{"formula": "an O vacancy with added 2 H near the interface of amorphous SiO2 on amorphous InGaZnO4 (model 2)", "case": "0.5 Å into the amorphous InGaZnO4 from interface 2", "xc": "HSE", "remark": "one site in one model; the defect moves or rebonds away from this site; a lower structure may be missing; the passivant doesn't stay bonded at the defect; a nearby site is lower; a lower state of another sort isn't counted; includes a wider rearrangement of the stack; an unsure charge correction; not checked against measurements", "binding energy (positive if bound) relative to 2 free H atoms (Fermi level at the VBM of amorphous InGaZnO4) [eV]": 9.71, "binding energy (positive if bound) relative to 2 free H atoms (Fermi level at mid-gap of amorphous InGaZnO4) [eV]": 7.08}